Simulation summary

crystal & space group & system & theory & result \\
\hline
GaRuSr$_{2}$ & #160 & -1.5% biaxial strain in the (0001) plane & HSE06 hybrid DFT & lowest optical phonon at the zone centre (negative if imaginary) 70.85 cm⁻¹ \\
AlCuCoTa & #25 & - & DFT (PBEsol) & lowest optical phonon at the zone centre (negative if imaginary) 88.59 cm⁻¹ \\
calcium silicon nitride & #122 & - & DFT (PBEsol) & lowest optical phonon at the zone centre (negative if imaginary) 157.4 cm⁻¹; mean electronic relative permittivity 5.066; long-wavelength refractive index (mean over directions) 2.251; birefringence (extraordinary less ordinary index) -0.034 \\
Ni3Sn-type InNi$_{3}$ & - & +4.5% biaxial strain in the (11-20) plane, other dimensions held & PET-OMat-S (machine-learned potential) & lowest optical phonon at the zone centre (negative if imaginary) 70.31 cm⁻¹ \\